BiSb3Te4I4 [P3m1] was studied in HSE06+D3(BJ), where its mean atomic volume equals 34.2 Å³/atom.
Within rigid-ion Morse (force field), NiAs-type BaO is found to have a mean atomic volume of 20.9 Å³/atom.
Sc3Al2N5 (scandium aluminum nitride) [R-3m, rhombohedral] ((0001)-plane biaxial strain: +1%) was studied in DFT-r2SCAN, where its mean atomic volume equals 10.3 Å³/atom.
Y4Si3Ge5 [C2, monoclinic] was studied in PET-OMAD-S (machine-learned potential), where its mean atomic volume equals 20.2 Å³/atom.
Within DFT-PBEsol, Sc2ZnO4 (scandium zinc oxide) [R3m, rhombohedral] is found to have a mean atomic volume of 12.1 Å³/atom.
W2S (tungsten sulfide) [P4/nmm, tetragonal] was studied in GFN1-xTB (tight binding) (remark: doubtful: it relaxed to a cell whose proportions differ from the given one's by over 8%), where its mean atomic volume equals 17.2 Å³/atom.
RbCdClBr2 [P21/m] (+0.75% biaxial strain in the (001) plane) was studied in PET-OMAD-S (machine-learned potential), where its mean atomic volume equals 32.0 Å³/atom.
Within DFT-HSE06, WMo4 intermetallic [C2/m, monoclinic] is found to have a mean atomic volume of 15.5 Å³/atom.
Within DFT-PBEsol, Mg7S2Se3Te2 [R3m, rhombohedral] ((0001)-plane biaxial strain: -1%) is found to have a mean atomic volume of 26.6 Å³/atom.
TaVWSi6 (tantalum vanadium tungsten silicide) [Fmm2, orthorhombic] was studied in DFT-r2SCAN, where its mean atomic volume equals 13.5 Å³/atom.
Within DFT-HSE06, Be6S5O [P31m, trigonal] is found to have a mean atomic volume of 12.8 Å³/atom.
Within DFT-HSE06, PbSnSSe [P2/m, monoclinic] (-1.5% [100] uniaxial strain) is found to have a mean atomic volume of 26.9 Å³/atom.